Task: estimate the r2SCAN+rVV10 result for Bi3Te4 (R-3m, #166).
Answer: average volume per atom 35 Å³ per atom

Task: estimate the r2SCAN meta-GGA result for MnPdCr4S8 (F-43m, #216).
Answer: average volume per atom 18 Å³ per atom